Relaxed structures from a DFT study of the etch step *ZnF + *O + HF(g) + H2O(g) → *ZnF-F + *O-H + H2O(g), where F is shared with Zn and Zn (HF splitting its H-F bond over ZnF and O, with H2O as the proton's relay) on fluorinated wurtzite ZnO(10-10), with 11.9 F per nm²

They can include metastable forms, forms that only their symmetry keeps from distorting, and reference structures, such as a clean host or a free molecule. Many lattices were held, and may come from another functional. Learned potentials proposed many of the starting structures, and made any amorphous part.

A slab (33 F, 1 H, 48 O and 64 Zn atoms), relaxed in r2SCAN+rVV10 with the first 72 atoms held:
146
Lattice="12.9027 0 0 0 10.3924 0 0 0 27.5" pbc="T T F"
F 0.228 5.084 6
F 6.679 5.086 6.001
F 0.231 10.291 6
F 6.679 10.28 6.001
F 3.348 4.795 6.56
F 9.8 4.792 6.567
F 3.35 9.99 6.565
F 9.803 9.985 6.575
Zn 5.143 0.086 7.165
Zn 11.598 0.092 7.163
Zn 5.142 5.278 7.165
Zn 11.596 5.282 7.165
Zn 1.609 5.006 7.352
Zn 8.059 5.004 7.354
Zn 1.609 10.204 7.354
Zn 8.057 10.197 7.355
O 4.894 1.881 7.752
O 11.345 1.885 7.753
O 4.891 7.072 7.755
O 11.343 7.074 7.755
F 1.657 1.815 7.924
F 8.106 1.809 7.923
F 1.655 7.01 7.924
F 8.105 7.008 7.924
Zn 6.365 2.623 8.646
Zn 12.816 2.628 8.646
O 0.067 4.546 8.565
O 6.515 4.541 8.564
Zn 6.362 7.818 8.645
Zn 12.815 7.821 8.645
O 0.065 9.74 8.562
O 6.511 9.736 8.564
Zn 3.394 2.386 8.68
Zn 9.843 2.387 8.68
Zn 3.392 7.582 8.68
Zn 9.842 7.583 8.68
F 2.96 4.326 8.984
F 9.396 4.321 8.989
F 2.952 9.521 8.988
F 9.393 9.515 8.994
Zn 0.012 5.168 10.414
Zn 6.463 5.165 10.413
Zn 0.011 10.362 10.412
Zn 6.462 10.361 10.413
O 0.014 1.943 10.505
O 6.466 1.941 10.506
O 0.015 7.141 10.506
O 6.466 7.138 10.506
O 3.229 1.921 10.573
O 9.68 1.92 10.573
O 3.228 7.118 10.574
O 9.68 7.115 10.574
Zn 3.212 5.186 10.766
Zn 9.664 5.185 10.766
Zn 3.213 10.382 10.767
Zn 9.664 10.382 10.767
Zn 1.595 2.583 11.441
Zn 4.875 2.57 11.447
Zn 8.046 2.583 11.441
Zn 11.327 2.569 11.447
Zn 1.595 7.781 11.441
Zn 4.876 7.765 11.447
Zn 8.047 7.78 11.441
Zn 11.326 7.766 11.447
O 1.552 4.545 11.519
O 4.884 4.542 11.481
O 8.002 4.544 11.52
O 11.336 4.541 11.481
O 1.551 9.742 11.519
O 4.884 9.737 11.481
O 8.002 9.741 11.52
O 11.336 9.738 11.481
O 1.645 1.925 13.276
O 4.939 1.95 13.313
O 8.056 1.96 13.329
Zn 4.895 5.167 13.35
O 4.885 7.149 13.347
O 8 7.147 13.317
O 11.345 7.141 13.339
O 1.546 7.162 13.315
Zn 11.371 10.368 13.349
O 11.385 1.952 13.357
Zn 1.576 5.195 13.374
Zn 8.018 5.178 13.378
Zn 11.348 5.165 13.35
Zn 1.531 10.362 13.409
Zn 4.877 10.374 13.365
Zn 7.989 10.391 13.369
Zn 9.667 7.783 14.038
Zn 3.26 2.57 14.102
Zn 9.709 2.561 14.123
Zn 3.215 7.814 14.061
O 3.226 4.525 14.211
O 9.684 4.517 14.233
O 9.682 9.731 14.197
O 0.005 4.512 14.314
O 6.457 4.54 14.333
O 3.211 9.747 14.251
Zn 0.106 2.544 14.382
Zn 6.482 2.563 14.417
Zn 0.014 7.772 14.434
Zn 6.457 7.776 14.428
O 6.45 9.746 14.355
O 12.868 9.746 14.423
F 2.956 6.968 15.84
F 3.671 1.775 15.87
F 9.512 6.984 15.865
F 9.634 1.764 15.974
O 0.653 1.871 16.083
Zn 3.385 5.018 16.097
Zn 9.793 4.96 16.11
Zn 9.769 10.195 16.058
Zn 6.321 0.029 16.226
Zn 12.806 5.092 16.173
Zn 6.299 5.223 16.183
O 0.035 7.041 16.237
Zn 3.325 10.199 16.167
Zn 12.819 0.143 16.305
O 6.587 1.933 16.252
O 6.503 7.139 16.271
F 8.055 4.509 16.925
F 1.672 4.562 16.94
F 1.62 9.533 16.928
F 8.121 9.589 16.932
O 11.262 9.411 17.011
O 4.842 4.45 17.06
O 4.847 9.648 17.078
O 11.265 4.645 17.18
Zn 4.917 2.595 17.529
Zn 1.556 7.543 17.485
Zn 8.013 7.567 17.491
Zn 7.837 2.525 17.608
Zn 11.495 7.432 17.565
Zn 1.435 2.578 17.661
Zn 5.088 7.866 17.686
H 11.266 9.957 17.834
F 11.784 1.136 18.063
Zn 11.323 2.997 18.163
F 3.158 2.163 18.326
F 3.298 7.341 18.286
F 9.726 7.306 18.331
F 9.435 2.649 18.575
F 6.343 2.399 18.833
F 0.105 7.629 18.784
F 6.63 7.664 18.846
F 0.201 3.284 18.928

A slab (33 F, 1 H, 48 O and 64 Zn atoms), relaxed in r2SCAN+rVV10 with the first 72 atoms held:
146
Lattice="12.9027 0 0 0 10.3924 0 0 0 27.5" pbc="T T F"
F 0.228 5.084 6
F 6.679 5.086 6.001
F 0.231 10.291 6
F 6.679 10.28 6.001
F 3.348 4.795 6.56
F 9.8 4.792 6.567
F 3.35 9.99 6.565
F 9.803 9.985 6.575
Zn 5.143 0.086 7.165
Zn 11.598 0.092 7.163
Zn 5.142 5.278 7.165
Zn 11.596 5.282 7.165
Zn 1.609 5.006 7.352
Zn 8.059 5.004 7.354
Zn 1.609 10.204 7.354
Zn 8.057 10.197 7.355
O 4.894 1.881 7.752
O 11.345 1.885 7.753
O 4.891 7.072 7.755
O 11.343 7.074 7.755
F 1.657 1.815 7.924
F 8.106 1.809 7.923
F 1.655 7.01 7.924
F 8.105 7.008 7.924
Zn 6.365 2.623 8.646
Zn 12.816 2.628 8.646
O 0.067 4.546 8.565
O 6.515 4.541 8.564
Zn 6.362 7.818 8.645
Zn 12.815 7.821 8.645
O 0.065 9.74 8.562
O 6.511 9.736 8.564
Zn 3.394 2.386 8.68
Zn 9.843 2.387 8.68
Zn 3.392 7.582 8.68
Zn 9.842 7.583 8.68
F 2.96 4.326 8.984
F 9.396 4.321 8.989
F 2.952 9.521 8.988
F 9.393 9.515 8.994
Zn 0.012 5.168 10.414
Zn 6.463 5.165 10.413
Zn 0.011 10.362 10.412
Zn 6.462 10.361 10.413
O 0.014 1.943 10.505
O 6.466 1.941 10.506
O 0.015 7.141 10.506
O 6.466 7.138 10.506
O 3.229 1.921 10.573
O 9.68 1.92 10.573
O 3.228 7.118 10.574
O 9.68 7.115 10.574
Zn 3.212 5.186 10.766
Zn 9.664 5.185 10.766
Zn 3.213 10.382 10.767
Zn 9.664 10.382 10.767
Zn 1.595 2.583 11.441
Zn 4.875 2.57 11.447
Zn 8.046 2.583 11.441
Zn 11.327 2.569 11.447
Zn 1.595 7.781 11.441
Zn 4.876 7.765 11.447
Zn 8.047 7.78 11.441
Zn 11.326 7.766 11.447
O 1.552 4.545 11.519
O 4.884 4.542 11.481
O 8.002 4.544 11.52
O 11.336 4.541 11.481
O 1.551 9.742 11.519
O 4.884 9.737 11.481
O 8.002 9.741 11.52
O 11.336 9.738 11.481
O 1.542 1.907 13.302
O 4.934 1.942 13.328
O 11.331 1.949 13.322
O 8.014 1.957 13.314
Zn 11.388 5.19 13.334
O 1.578 7.171 13.331
O 8.017 7.162 13.322
O 11.364 7.159 13.341
Zn 11.366 10.376 13.338
Zn 1.607 5.201 13.387
Zn 4.882 5.182 13.357
Zn 8.007 5.198 13.365
O 4.869 7.161 13.364
Zn 1.577 10.327 13.404
Zn 4.92 10.356 13.363
Zn 8.037 10.385 13.38
Zn 3.226 2.509 14.025
Zn 9.674 2.63 14.011
Zn 9.685 7.778 14.055
O 3.243 4.453 14.186
O 9.698 4.568 14.199
Zn 3.211 7.851 14.18
O 9.713 9.723 14.25
O 3.272 9.8 14.247
O 0.025 4.493 14.292
O 6.463 4.54 14.33
Zn 0.018 2.516 14.41
Zn 6.47 2.565 14.438
Zn 0.046 7.771 14.449
Zn 6.455 7.778 14.417
O 6.494 9.745 14.352
O 12.862 9.761 14.389
F 9.479 1.789 15.821
F 3.008 6.714 15.816
F 3.097 1.854 15.885
F 9.556 6.999 15.903
Zn 3.442 4.78 16.099
Zn 9.869 4.984 16.073
F 1.693 8.892 16.113
Zn 9.87 10.253 16.085
Zn 6.3 0.02 16.21
Zn 12.815 5.022 16.159
Zn 6.412 5.23 16.179
O 12.847 6.956 16.232
Zn 0.183 0.039 16.252
O 6.551 1.926 16.29
O 12.848 1.979 16.269
O 6.584 7.146 16.263
Zn 3.245 10.229 16.274
F 1.67 4.34 16.912
F 8.161 4.367 16.875
F 8.177 9.683 16.93
O 4.831 9.585 17.004
O 4.957 4.516 17.105
O 11.392 9.667 17.142
O 11.281 4.584 17.187
Zn 1.605 7.39 17.403
Zn 8.115 2.364 17.467
Zn 8.05 7.671 17.484
F 1.713 0.361 17.589
Zn 1.646 2.351 17.641
Zn 11.584 2.751 17.648
Zn 11.545 7.539 17.554
Zn 5.099 7.813 17.638
Zn 5.22 2.731 17.719
H 11.308 10.02 18.042
F 9.867 1.972 18.243
F 3.323 7.289 18.261
F 9.794 7.556 18.329
F 3.451 2.393 18.393
F 0.202 7.767 18.711
F 6.652 7.722 18.82
F 6.786 2.505 18.857
F 0.165 2.596 18.879
